| Compound | Space group | Method | ⟨q$_{Bader}$⟩(Sr) [e] | ⟨q$_{Bader}$⟩(Y) [e] | ⟨q$_{Bader}$⟩(Mg) [e] |
|---|---|---|---|---|---|
| tetragonal Mg$_{5}$Sr$_{4}$Y | No. 123 | r²SCAN | 1.13 | 0.90 | -1.08 |